DFT results

LDA on r²SCAN+rVV10 geometries gives a (11-20) slab in vacuum with 10 cation layers cleaved from bulk wurtzite AlN (space group P6_3mc) (with 1 H2O taken up on each face per 27 Å² cell) (remark: not checked against measurements) an energy relative to the bulk wurtzite (P63mc) phase and free H2O at 0 K of 126.7 meV per cation.